rutile tin dioxide, Ga-H pair (Ga_Sn–H_i), charge +1, spin 1/2, about C1 symmetry, nucleus: Sn with 6 O at 2.06 to 2.08 Å, 4.67 Å from the atom with the most spin by DD-PBE0 on HSE06 geometries (remark: the isotropic part lacks core polarization) => isotropic ¹¹⁹Sn hyperfine coupling a 13.3 MHz, axial ¹¹⁹Sn hyperfine coupling b (A∥ = a + 2b) 0.38 MHz